Computed values

α-cristobalite SiO2(101) with a single-silanol density of 4.9 nm⁻², band of the O-H stretch of hydrogen-bonded OH bonded to Hf and Si (one mode per cell) at the reacting site before the step O-HfI3* + NH3 → O-HfI2(NH2)* + HI (earlier: HfI4 binds at O-H and loses I as HI), A_cell = 1.6 nm² / rev-vdW-DF2 (remark: such values missed their lab check in r2SCAN+rVV10) / ω_harm 3341 cm⁻¹
β-Si3N4(0001) (NH2: 6.0 nm⁻², NH: 6.0 nm⁻²), band of the Hf-N stretch of N bonded to two C and Hf (mixed with the skeletal bend at N bonded to two C and Hf; one mode per cell) at the reacting site after the step N-Hf(NH2)(NMe2)2* + NH3 → N-Hf(NH2)2(NMe2)* + HNMe2 (earlier: Hf(NMe2)4 binds at N-H and loses NMe2 as HNMe2, then NH3 replaces the grafted group's NMe2 with NH2, releasing HNMe2), A_cell = 1.5 nm² / rev-vdW-DF2 (remark: such values missed their lab check in r2SCAN+rVV10; the product may have lower forms; less sure, as it couples to atoms that were held) / ω_harm 511 cm⁻¹
Si(110) covered with hydrogen except at the reacting site, band of the Si-H stretch of SiH bonded to three Si (one mode per cell) at the reacting site before the step Cl* + H* → HCl(g) (at two top atoms that face each other across a trough (Ge-Cl and Ge-H)), A_cell = 1.3 nm² / r²SCAN+rVV10 / ω_harm 2180 cm⁻¹ / Morse-estimated fundamental ν_01 2102 cm⁻¹ / harmonic wavenumber ν̃ of the deuterated analogue (D instead of H) 1568 cm⁻¹
AlN, B_Al–Ge_Al complex, charge +1, Cs symmetry, local vibrational mode: the highest of 2, mostly of atoms other than the defect's B, in a phonon gap / DFT (r2SCAN) (remark: its lab check passed, but had no case like this) / harmonic vibrational wavenumber 608 cm⁻¹